3C-SiC (space group #216), Ni replacing Si (NiSi), spin-polarized, total moment 1 μB at charge state +1 and 2 μB at charge state 0 | DD-r2SCAN + one-dimensional multiphonon theory with HSE06 coupling (remark: from an extrapolated curve; such values missed their lab check badly, and real capture can be far faster) | direct multiphonon hole capture cross-section at room temperature, charge state 0 2.3e-16 cm²
anatase TiO2(001) ALD starting surface with 4.7 terminal hydroxyls (OH) per nm², reaction O-H* + ZnEt2 → O-ZnEt* + C2H6 (first ligand exchange), surface cell area 1.28 nm² | HSE06-D3(BJ)//r2SCAN+rVV10 (remark: r2SCAN+rVV10 missed its lab check on barriers) | surface reaction barrier from the adsorbed reactant, E_act 0.37 eV | ETS relative to separated reactants -0.39 eV | activation energy of the reverse reaction starting from the adsorbed products 1.67 eV | overall barrier height, largest energy difference between any state and a later, higher one, counting desorption 0.37 eV
amorphous In-Ga-Zn-O (In:Ga:Zn = 1:3:2), O atom (bonded to 1 In and 2 Ga; 3.06 Å from the defect) at an O vacancy (charge +2; the missing O was bonded to 2 In and 1 Zn; nearest metals In at 2.2 Å, In at 2.5 Å, Zn at 2.7 Å, Ga at 3.4 Å and Ga at 3.5 Å) | DFT-r2SCAN (remark: not checked against measurements; a learned potential made the glass; includes a lasting rearrangement of the glass; without the cell's charged background, about 0.2 eV higher per unit of positive charge; with the core hole its sign may differ) | O 1s binding energy shift in the initial-state approximation, relative to the O mean in the pristine film -0.10 eV | initial-state O 1s core-level binding energy shift relative to the same atom in the defect-free structure 0.64 eV
gas-phase dissociative electron attachment e⁻ + ZrCl4(PMe3) → ZrCl4⁻ + PMe3 | PBE0-D3(BJ)//ωB97X-D3(BJ) (remark: not checked against measurements) | thermochemical onset at 0 K -0.47 eV
V_O in a-In-Ga-Zn-O (In:Ga:Zn = 1:4:1), number of atoms: 174, sample index: 4 | HISS (remark: a learned potential made the glass; not checked against measurements) | percolation barrier for migration, referenced to the deepest site, charge +2 1.49 eV
clean RuAl(110), surface Al atom (bonded to 6 Ru and 4 Al, and to Al of the adsorbate; 0.1 Å below the adsorbate-free surface's top heavy atom) beside intact adsorbed AlMe3, 1.00 nm⁻² coverage | PBEsol ΔSCF on r2SCAN+rVV10 geometries (remark: its lab check passed, but had no case like this; its calibration, in a metal, may not carry over) | BE(Al 2p3/2) relative to the Fermi edge with single-line experimental calibration 71.82 eV
polar orthorhombic (Pca21) ZrO2 with Ce on 25% of the cation sites, stress-free, one quasi-random Zr24Ce8O64 cell, single domain, axis 1 the long one and 3 along the polarization as counted from fluorite | r2SCAN+rVV10 (remark: not checked against measurements; the polar phase is strongly distorted; functionals disagree widely) | piezoelectric tensor element e33 -0.94 C/m²
α-cristobalite SiO2(101) with 4.9 F per nm², etch step (*O)2SiF2 + HCl(g) → (*O)SiClF2 + *OH (HCl breaking the Si-O back bond; once the site has reacted with 1 HF), 1.63 nm² cell | transition-state theory on HSE06-D3(BJ)//r2SCAN+rVV10 with a CCSD(T) cluster correction (remark: r2SCAN+rVV10 missed its lab check on barriers) | log₁₀[r(1 Torr, 25 °C)/s⁻¹] for reaction from the gas phase (r per free site) -23.3 | log₁₀[r(1 Torr, 250 °C)/s⁻¹] for reaction from the gas phase (r per free site) -12.4 | log₁₀[r(1 Torr, 600 °C)/s⁻¹] for reaction from the gas phase (r per free site) -6.4 | log10 of the rate constant in s⁻¹ for reaction from the adsorbed state at 25 °C -17.4 | log10 of the rate constant in s⁻¹ for reaction from the adsorbed state at 250 °C -5.4
AlSb, C replacing Al (CAl), charge state +1, free-carrier scattering neglected | HSE06 (partly with r2SCAN force constants) + T-matrix and Boltzmann transport (remark: the same calculation in r2SCAN missed its lab check on dopants that give free carriers; the defect's scattering is probably a little low) | concentration of defects at which the phonon thermal conductivity at room temperature falls by 10% 4.8e+18 cm⁻³ | concentration of defects at which the phonon thermal conductivity at room temperature falls by 50% 8.4e+19 cm⁻³
ZnSe (space group #216), 1/2[1-10](110) slip | HSE06 on r2SCAN geometries (remark: not checked against measurements) | unstable stacking fault energy γ_usf with relaxation only normal to the slip plane 969 mJ/m²
polar o-phase of HfO2 (Pca2₁), lattice-matched to the polar phase's (011) plane under 0% biaxial strain, in its own preferred orientation by energy | DFT-PBEsol (remark: not checked against measurements) | energy relative to the polar orthorhombic Pca2_1 film 0.0 meV per formula unit
elementary step Ru(C2H5)* + O* → Ru(CH3CH)* + OH* on Ru(10-15) | rev-vdW-DF2 | C-H separation at the saddle point for the dissociating bond 1.40 Å | H-O separation at the saddle point for the nascent bond 1.25 Å | imaginary frequency of the transition state (magnitude, rigid slab) 1484 1/cm | Bader charge on the adsorbate in the transition state (net) -0.78 e | ZPE correction to the forward barrier -0.12 eV
aqueous-phase reaction between HF and Hf(OH)3(OAl(OH)2(H2O)) producing Al(OH)3(H2O) and HfF(OH)3, 1 M undissociated species in pure water, implicit solvent only | DLPNO-CCSD(T)/CBS//B3LYP-D4 plus ωB97M-V/SMD solvation (remark: checked against only a few measurements; the continuum hydrates HF too weakly) | ΔG_rxn at 25 °C -36.8 kJ/mol
gaseous MoCpH(CO)⁺, doublet, cation of: carbonyl(cyclopentadienyl)hydridomolybdenum | ωB97X-D3(BJ) | charge on the Mo atom from Hirshfeld population analysis (HPA) 0.67 e | total Hirshfeld charge of the cyclopentadienyl group 0.32 e | Hirshfeld charge of the lone H atom attached to the central Mo atom -0.07 e | CO ligand charge (Hirshfeld) 0.08 e | Mo Hirshfeld spin population 0.83 | cyclopentadienyl ligand spin population from Hirshfeld analysis 0.06
tetragonal TiBaO3, Cr replacing Ti (CrTi) | DFT-HSE06 (remark: the perfect host is probably unstable at 0 K; less sure for a partly filled d or f shell; the host's gap is unsure; this method missed its lab check) | charge-state transition level (2+/+) referenced to the VBM 0.58 eV | charge-state transition level (2+/+) under the CBM 2.79 eV
fluorinated w-ZnO(10-10) (11.9 F/nm²), ligand transfer F* + SiBr4 → Br* + SiFBr3, which hands Br to a top Zn atom (originally bonded to 4 F and 1 O), surface unit cell of 1.34 nm² | HSE06-D3(BJ)//r2SCAN+rVV10 (remark: not checked against measurements; the surface is metastable, as it has a lower form) | E_ads before reaction (negative = bound) -0.67 eV | ΔE (separated reactants → separated products) -1.26 eV | ΔE from separated reactants to adsorbed products, prior to desorption -1.87 eV | energy change on desorption of the gaseous product 0.61 eV
dissociation of adsorbed CH3CH(CH3)O into CH3CHCH3* and O* on Si-terminated C54 TiSi2(111) | rev-vdW-DF2 (remark: this method missed its lab check) | activation energy from the adsorbed reactant 1.03 eV
AlN (wurtzite), Mg content 8.33% and Zr content 8.33% of cation sites, (0001) growth plane, -2% biaxial strain, disorder represented by a single quasi-random Al40Mg4Zr4N48 supercell | DFT (LDA) (remark: not checked against measurements) | cell length a 3.095 Å | c-axis lattice parameter 5.044 Å
COD overlayer on Pt(111), 1.69 nm² cell, cod: 1,5-cyclooctadiene | RPBE//rev-vdW-DF2 (remark: not checked against measurements; at best metastable in rev-vdW-DF2; a forced packing, past saturation) | mean adsorption energy (per adsorbate, negative for favorable adsorption) at a surface density of 4.7 nm⁻² 2.92 eV
β-Si3N4(0001) with 6.0 OH and 6.0 NH per nm², carrying the product of O-H* + MoOF4 → O-MoOF3* + HF, H2 adsorbed, 1.50 nm² surface unit cell | r2SCAN+rVV10 (remark: the precursor's own reaction is doubtful; the slab has a lower form) | shift in the slab cell's dipole moment caused by adsorption (positive end towards vacuum counted as positive) 0.01 e Å | ΔZPE for adsorption 0.07 eV | ΔS_ads (harmonic, 250 °C, 1 bar) -83 J/(mol K)
aqueous-phase Si–N bond breaking by H2SO4 in silicon nitride modeled by the Si(OH)3-N(SiH3)2 cluster, associative mechanism, 3 additional explicit waters, preformed etchant complex at 1 mol/L | r2SCAN-D4/SMD//B3LYP-D4 (remark: this method missed its lab check; ωB97M-V's Si-N barriers are far below those from measured etch rates) | Gibbs free energy barrier at 25 °C (largest rise from the reactants or any preceding minimum) 45.8 kJ/mol | log10 of the reaction rate per bond in 1/s from the Eyring equation at 25 °C with the preassociated etchant complex at 1 M 4.8
H abstraction from adsorbed cyclo[CH2CH2CH2CH2CH2CH2CH2CH] giving adsorbed cyclo[CH2CH2CH2CH2CH2CH2CHCH] and adsorbed H on Al-terminated θ-CuAl2(001) | harmonic transition-state theory on optB88-vdW//rev-vdW-DF2 (remark: the same calculation in rev-vdW-DF2 missed its lab check on barriers) | log10 kf(200 °C) in s⁻¹ 3.5 | log10 kf(300 °C) in s⁻¹ 5.2 | log10 kf(400 °C) in s⁻¹ 6.4 | log10(k_rev/s⁻¹) at 300 °C, per site at unit coverages 5.4
Ag adatom on a free-standing 1T-HfS2 monolayer with a nearest-neighbour S divacancy across the layer, one vacancy in the top and one in the bottom face, at its adsorption site | r2SCAN+rVV10 (remark: this method missed its lab check) | d⊥ from the sheet mid-plane 1.74 Å
aqueous reaction H3PO4 + In(OH)2(OGa(OH)2(H2O))(H2O) → P(O)(OH)2(OGa(OH)2(H2O)) + In(OH)3(H2O), 1 M undissociated species in pure water, implicit solvent only | r2SCAN-D4/SMD//B3LYP-D4 (remark: checked against only a few measurements) | ΔG_rxn at 25 °C 1.8 kJ/mol
first transition state in the aqueous cleavage of the Si-O bond of Si(CH3)(OH)2-OSiH3 (a cluster model of a low-k organosilicate) by F⁻, 3 further explicit waters, etchant at 1 mol/L, associative path; at this point: Si-F forms | B3LYP-D4/C-PCM | d(Si–O) for the bond to the leaving group 1.706 Å | imaginary frequency magnitude 148 1/cm | d(Si–F) of the forming bond 2.289 Å | angle between the incoming and leaving groups at the reaction center 172 °
SiH4 on GaN(0001) with 75% of top Ga sites capped by NH2 and 25% by NH3, non-dissociative adsorption, θ = 0.95 nm⁻² | r2SCAN+rVV10 (remark: not checked against measurements; the slab has an unscreened polarization field) | energy of adsorption, negative when adsorption is favorable -0.23 eV
5-layer stack of MoS2 in AbA CaC AbA BcB CaC stacking, registry given bottom first, anions in caps | r2SCAN+rVV10 | interplanar spacing across the van der Waals gap between layers 1 and 2 from the bottom 3.103 Å | interplanar spacing across the van der Waals gap between layers 2 and 3 from the bottom 3.094 Å | interplanar spacing across the van der Waals gap between layers 3 and 4 from the bottom 3.093 Å | interplanar spacing across the van der Waals gap between layers 4 and 5 from the bottom 3.102 Å
gas-phase reaction ReO3(OtBu) → ReO3 + OtBu | PBE0-D3(BJ) (remark: not checked against measurements) | bond strength as the dissociation enthalpy at T = 298 K 411.0 kJ/mol | entropy change of the reaction at 298 K and 1 bar 182 J/(mol K)
the reaction CHNH2* → CNH2* + H* on Ni/Si-terminated NiSi(111) | rev-vdW-DF2 (remark: this method missed its lab check) | activation energy from the adsorbed reactant 1.33 eV
gas-phase dissociative electron attachment e⁻ + SiH3(SiMe3) → SiH2(SiMe3)⁻ + H | r2SCAN-D4//ωB97X-D3(BJ) (remark: not checked against measurements) | thermochemical onset at 0 K 2.12 eV
H_i point defect near the interface of a-Al2O3 on a-InGaZnO4, d = 5.2 Å from interface 2 into a-Al2O3, bonding: 1 O (q = +1), 1 Al (q = -1) | DFT-HSE06 (remark: one site in one model; a metastable level; this method missed its lab check; includes rebonding) | E − EV of amorphous InGaZnO4 for the vertical -1 → 0 transition 0.22 eV | E_relax after vertical transition (-1 → 0) 1.69 eV | ΔQ = (Σ mi ΔR_i²)^½ between charge states 0 and -1 15.8 amu^½ Å
Mo(110), with half a layer of O in threefold hollows (2×1), surface Mo atom (bonded to O and 10 Mo, and to O and C of the adsorbate; 1.1 Å below the adsorbate-free surface's top heavy atom) beside reacted tricarbonyl(2,3-dimethylbutadiene)ruthenium (split into C8H10O2Ru (on Mo and O) and CO (on Mo)), coverage 0.89 per nm² | r2SCAN+rVV10 (remark: other products may be lower) | length of the Mo–O bond 2.06 Å | length of the shortest molybdenum–molybdenum bond 2.62 Å | max. Mo-Mo bond distance 3.18 Å | Mo(surface)-O(adsorbate) bond distance 2.34 Å | Mo(surface)-C(adsorbate) bond distance 2.41 Å